Computed values

crystal, system, method, remark, length of the new Cl-Si bond in the product [Å]
non-crystalline SiO2 with an areal fluorine density of 4.1 atoms nm⁻², "reaction F* + HfCl4 → Cl* + HfFCl3, slab cell with a surface area of 1.45 nm²", r2SCAN+rVV10, one patch of a glass that a learned potential made; the slab has a lower form, 2.00
2×1-reconstructed Si(100) with both atoms of each dimer terminated by one Cl apiece, "reaction HfCl4 → HfCl4 (which only trades Cl with the surface, and is left with no bond to it), slab cell with a surface area of 1.18 nm²", r2SCAN+rVV10, "a product has no bond to the surface, and might desorb", 2.07